{"compound": "rhombohedral ordered Hf0.25Zr0.75S2", "space_group": "R-3m", "method": "r2SCAN+rVV10", "rms displacement along one axis at 298 K (Hf) [Å]": 0.103, "rms displacement along one axis at 298 K (Zr) [Å]": 0.111, "rms displacement along one axis at 298 K (S) [Å]": 0.102}
{"compound": "cubic ordered GaAs0.25P0.75", "space_group": "P-43m", "method": "DFT-r2SCAN", "rms displacement along one axis at 298 K (Ga) [Å]": 0.084, "rms displacement along one axis at 298 K (As) [Å]": 0.078, "rms displacement along one axis at 298 K (P) [Å]": 0.078}
{"compound": "monoclinic Ni3VO4(AsO4)", "space_group": "C2/m", "method": "r2SCAN+U", "rms displacement along one axis at 298 K (Ni) [Å]": 0.067, "rms displacement along one axis at 298 K (V) [Å]": 0.060, "rms displacement along one axis at 298 K (As) [Å]": 0.058, "rms displacement along one axis at 298 K (O) [Å]": 0.076}
{"compound": "ZnInGaS4", "space_group": "I-4", "method": "DFT-r2SCAN", "rms displacement along one axis at 298 K (Zn) [Å]": 0.111, "rms displacement along one axis at 298 K (In) [Å]": 0.104, "rms displacement along one axis at 298 K (Ga) [Å]": 0.103, "rms displacement along one axis at 298 K (S) [Å]": 0.104}
{"compound": "monoclinic Ba5CaTe6 (barium calcium telluride)", "space_group": "C2/m", "method": "r2SCAN+rVV10", "rms displacement along one axis at 298 K (Ba) [Å]": 0.115, "rms displacement along one axis at 298 K (Ca) [Å]": 0.127, "rms displacement along one axis at 298 K (Te) [Å]": 0.116}
{"compound": "hexagonal Li2BaSiO4", "space_group": "P6_3cm", "method": "DFT-r2SCAN", "rms displacement along one axis at 298 K (Li) [Å]": 0.111, "rms displacement along one axis at 298 K (Ba) [Å]": 0.111, "rms displacement along one axis at 298 K (Si) [Å]": 0.074, "rms displacement along one axis at 298 K (O) [Å]": 0.101}
{"compound": "cubic AgZnCr4Se8 (silver zinc chromium selenide)", "space_group": "F-43m", "method": "DFT-r2SCAN", "rms displacement along one axis at 298 K (Ag) [Å]": 0.112, "rms displacement along one axis at 298 K (Zn) [Å]": 0.106, "rms displacement along one axis at 298 K (Cr) [Å]": 0.092, "rms displacement along one axis at 298 K (Se) [Å]": 0.093}
{"compound": "orthorhombic ordered NiSe0.5S0.5", "space_group": "Cmm2", "method": "DFT-r2SCAN", "rms displacement along one axis at 298 K (Ni) [Å]": 0.109, "rms displacement along one axis at 298 K (Se) [Å]": 0.108, "rms displacement along one axis at 298 K (S) [Å]": 0.107}